First-principles data

According to PBE0-D3(BJ)//ωB97X-D3(BJ), the gas-phase dissociative electron attachment e⁻ + MoO2MeCl → MoO2Me⁻ + Cl (remark: not checked against measurements; a ground state's spin is unsure) has a reaction threshold energy from thermochemistry at 0 K of 2.63 eV. According to B2GP-PLYP-D3(BJ)//ωB97X-D3(BJ), the gas-phase dissociative electron attachment e⁻ + COF2 → FCO⁻ (much stretched) + F (remark: not checked against measurements) has a reaction threshold energy from thermochemistry at 0 K of 2.81 eV.